Simulation summary

1. Tm3Sc2Ru2 [C2/c]: DFT (r2SCAN) density 8.24 g cm⁻³, energy relative to the most stable decomposition products 35 meV per atom, Fermi-level density of states 0.69 per eV per atom
2. (012)-oriented orthorhombic Cs₁₂Ag₅BiCuTa₅Te₂₀Se₄ surface [F222, #22]: r2SCAN+rVV10 γ_surf 0.22 J/m^2
3. triclinic CoTa₂F₁₂·2H₂O [P1, #1]: r2SCAN+rVV10 magnetic moment per atom 0.00 μB per atom
4. tetragonal KCa₄Co₈GaGe₇ [I4mm, #107]: r2SCAN+rVV10 shear modulus of elasticity 32 GPa, Young's modulus 75 GPa
5. cubic ordered K₀.₇₅Li₀.₂₅Si [P2₁3, #198]: r2SCAN+rVV10 magnetic moment per atom 0.00 μB per atom
6. orthorhombic Hf₂ZrN₄ [Cmcm, #63]: DFT (r2SCAN) density 9.99 g cm⁻³, energy relative to the most stable decomposition products -5 meV per atom, energy of cohesion 7.22 eV/atom
7. monoclinic La₂Cu₂Te₃Se [P2₁, #4]: r2SCAN+rVV10 magnetic moment per atom 0.00 μB per atom
8. tetragonal SrCuZnGaS₄ [I4̄, #82]: DFT (r2SCAN) density 4.14 g cm⁻³, energy relative to the most stable decomposition products 96 meV per atom, energy of cohesion 3.85 eV/atom
9. orthorhombic IrGeAs [Pmn2₁, #31]: DFT (r2SCAN) heat of formation -0.41 eV/atom
10. orthorhombic La₅Sc [Cmcm, #63]: DFT (LDA) heat of formation 0.03 eV/atom
11. L12 TiCo₃: DFT (r2SCAN) bulk elastic modulus 201 GPa
12. orthorhombic ZnF₂ [Pnma, #62]: DFT (r2SCAN) density 4.73 g cm⁻³, energy relative to the most stable decomposition products 44 meV per atom, energy of cohesion 3.62 eV/atom; vs lab value: ZnF2 (P42/mnm): density = 5 g/cm³ (298 K), cohesive energy = 3.63 eV per atom (heats of formation)
13. monoclinic InAs₃O₉ [P2₁/c, #14]: DFT (r2SCAN) shear modulus of elasticity 13 GPa, Young's modulus 32 GPa
14. tetragonal NaSrWReO₈ [I4̄, #82]: hybrid DFT (HSE06) heat of formation -2.22 eV/atom
15. monoclinic ScInAl₂O₆ [P2₁/m, #11]: DFT (r2SCAN) bulk elastic modulus 225 GPa
16. Al3TaN4 [P63mc]: DFT (r2SCAN) heat of formation -1.39 eV/atom